formula	space group	functional	hyperbolic bandwidth [eV]	average interband ε₂ between 800 and 2500 nm
BaAgBi3	Pmn21	r2SCAN+rVV10	0.00	36
Sr2Pd2ZnAl	No. 72	DFT (r2SCAN)	0.00	32
Mg4In10Ga	No. 87	DFT (r2SCAN)	0.00	76
MnCoAs2	No. 164	DFT (r2SCAN)	0.00	28
SrCaGaSn	No. 38	DFT (r2SCAN)	0.45	9.4
Ca3Ni7Ga2	R-3m	DFT (r2SCAN)	0.00	50
Cu5Ga3	Cmmm	DFT (r2SCAN)	0.00	32
Ti4MoPd	No. 123	DFT (r2SCAN)	0.00	55